Cd₃SnSe₂Te₂ (Fmm2, #42) was studied in LDA (remark: doubtful: it includes the strain energy of another functional's geometry), where its E_f equals -0.31 eV atom⁻¹.
Within r2SCAN+rVV10, Rh2Ni3 (Immm) (-0.5% biaxial strain in the (100) plane) is found to have a net magnetic moment μ of 0.90 μ_B/atom.
La₂HfZrO₇ (Cm, #8) was studied in PBEsol, where its low-frequency dielectric constant equals 11.7.
TiFeO₃ (Amm2, #38) was studied in r2SCAN, where its maximum spin magnetic moment on a single atom equals 3.533 μ_B. Experiment gives TiFeO3 (ilmenite, R-3) an ordered moment of 4 μB (for Fe).
Au2InAl3 (P-4m2) was studied in PBEsol, where its volume per atom equals 19.3 Å³/atom.
CdZnSc₄O₈ (F4̄3m, #216) was studied in LDA, where its E_f equals -3.19 eV atom⁻¹.
Within PBEsol, NbMoCo₆ (P4/mmm, #123) is found to have a net magnetic moment μ of 0.42 μ_B/atom.
LiVOsSn (F4̄3m, #216) was studied in HSE06, where its calculated bandgap energy equals 0.82 eV.
Within r2SCAN, HgHf2Ti (P4/mmm) (on the lattice of MgHf2Ti) (remark: doubtful) is found to have a mean density of states in a window of roughly ±0.2 eV centred on EF of 0.809 states/eV per atom.
Within PET-OMAD-S (machine-learned potential), CsTlO2 (R3m) is found to have a C44 of 13.57 GPa, a Hill-averaged Poisson ratio of 0.365, a longitudinal wave velocity of the polycrystalline aggregate of 3.508 km s⁻¹, a transverse acoustic velocity vT in polycrystalline form of 1.617 km s⁻¹ and a Debye temperature from elastic constants of 207.1 K.
Ca₂Cu₂PAs (P6̄m2, #187) was studied in r2SCAN (remark: without LO-TO splitting), where its ω_max(Γ) equals 268 1/cm.
Within r2SCAN, Rb2Li2CaZnSe4 (C222) is found to have a volume per atom of 27.7 Å³/atom.
Al₃AsSb₂ (I4̄m2, #119) (-3% [001] uniaxial strain) was studied in r2SCAN, where its lowest zone-center optical phonon frequency (negative if imaginary) equals 66.87 1/cm, its mean κ_lat (T = 300 K) equals 40.91 W m⁻¹ K⁻¹, its in-plane (⊥ c) lattice thermal conductivity at 300 K equals 45.82 W m⁻¹ K⁻¹ and its average κL at 300 K (isotopically pure) equals 42.05 W m⁻¹ K⁻¹.
ScTl2InCl6 (R3) was studied in rev-vdW-DF2, where its electron effective mass m* equals 1.33 m₀.
calcium hexafluoroplumbate (R3̄, #148) was studied in PBEsol+D3 (remark: doubtful: it relaxed to a cell whose proportions differ from the given one's by over 8%), where its E_f equals -2.77 eV atom⁻¹.
ZrCdGa₂ (P4/mmm, #123) was studied in r2SCAN, where its mass density equals 7.817 g/cm³, its mean NN distance equals 2.929 Å, its a-axis lattice constant equals 4.254 Å, its cell parameter along the c axis equals 4.028 Å and its average of the 12 shortest interatomic distances from the Cd site equals 2.955 Å.
Within PET-OMAD-S (machine-learned potential), Pt2SSe (P-4m2) (-3% uniaxial strain along [110]) is found to have a strain energy Es of 1.201 meV/atom and a stress along the uniaxial loading direction (positive for tension) of -0.622 GPa.
Within MS1, Ba₂CaZn₃O₃S₃ (R3, #146) is found to have a volume per atom of 20.2 Å³/atom.
ScAl₅N₆ (P3m1, #156) (-3% (0001) biaxial strain) was studied in r2SCAN, where its volume per atom equals 10.6 Å³/atom.
Within r2SCAN, NbPt (Amm2) (-0.5% uniaxial strain along [001]) is found to have an a-axis lattice constant of 4.678 Å, a unit-cell edge length b of 8.341 Å, a cell parameter along the c axis of 5.091 Å, a mass density of 14.44 g/cm³, a mean NN distance of 2.722 Å and a minimum distance from Nb to its nearest neighbors of 2.696 Å.
vanadium pentoxide (P1̄, #2) (-2% [100] uniaxial strain) was studied in optB88-vdW, where its calculated bandgap energy equals 1.60 eV. Measurements on unstrained V2O5 (Pmmn) find a band gap of 2.34 eV.
Sr2PbSnO6 (P21/c) was studied in r2SCAN+rVV10, where its electron effective mass m* equals 0.48 m₀.
Within rVV10, Zr₃S₂Se₄ (P3m1, #156) is found to have a calculated minimum vertical band gap of 0.899 eV.
Within DD-RSH-CAM, LaGaCO (R-3m) is found to have a calculated bandgap energy of 1.60 eV.